PBEsol predicts that Cu3In5Sn3Sb (space group Amm2) (-0.8% uniaxial strain along [010]) has a density of states within about 0.4 eV of the Fermi level of 0.405 states/eV per atom, an energy relative to the unstrained cell of 0.137 meV/atom and a uniaxial stress, positive in tension of -0.205 GPa.
rev-vdW-DF2 predicts that B₃N₂Sb (space group C2/m, #12) has a density of states within about 0.4 eV of the Fermi level of 0.101 states/eV per atom.
LDA gives Pu2C3-type dilanthanum tricarbide a density of states within about 0.4 eV of the Fermi level of 0.651 states/eV per atom.
PW91 gives MnCoNi2 (space group Pmmm) a density of states within about 0.4 eV of the Fermi level of 1.188 states/eV per atom and a largest spin moment on one atom of 2.871 μB.